Calculated properties

gold cadmium tin telluride (Au₂CdSnTe₄) [I4̄2m, #121] was studied in PBEsol, where its density of states within about 0.2 eV of the Fermi energy equals 0.141 states/eV per atom, its Hill shear modulus equals 14.02 GPa, its Hill-averaged Young's modulus equals 38.48 GPa, its elastic modulus C11 equals 61.47 GPa, its elastic modulus C12 equals 44.97 GPa and its elastic modulus C13 equals 44.85 GPa. Within PBEsol, Ba3SrSn8 [Pmn21] is found to have a volume of 33.4 Å³ per atom. ordered Sr₀.₅Ca₀.₅GeSe₂ [P2/m, #10] (+2.4% (001) biaxial strain, out-of-plane dimension fixed) was studied in PET-OMat-S (machine-learned potential), where its elastic strain energy equals 9.877 meV per atom and its average of the two in-plane principal stresses (tension taken as positive) equals 2.394 GPa. Within HSE06, barium lanthanum tantalum oxide (Ba₂LaTaO₆) [R3̄, #148] ((101̄0) biaxial strain, ε = +2.4%) is found to have a volume of 16.4 Å³ per atom.